First-principles data

crystal	system	functional	remark	thermodynamic threshold energy at 0 K [eV]
gas-phase dissociative ionization e⁻ + SiH(NMe2) → SiH + NMe2⁺ + 2 e⁻	-	CCSD(T)//ωB97X-D3(BJ)	not checked against measurements; a ground state's spin is unsure; the ion is taken intact, though it has a lower isomer	13.06
gas-phase dissociative ionization e⁻ + InH3(NCMe) → InH3 + MeCN⁺ + 2 e⁻	NCMe: acetonitrile	r2SCAN-D4//ωB97X-D3(BJ)	not checked against measurements	12.25
the gas-phase dissociative electron attachment e⁻ + InOI → InO + I⁻	-	ωB97M-V//ωB97X-D3(BJ)	not checked against measurements	-0.94
the gas-phase dissociative ionization e⁻ + WH3 → WH2⁺ (rearranged) + H + 2 e⁻	-	CCSD(T)//ωB97X-D3(BJ)	not checked against measurements	11.06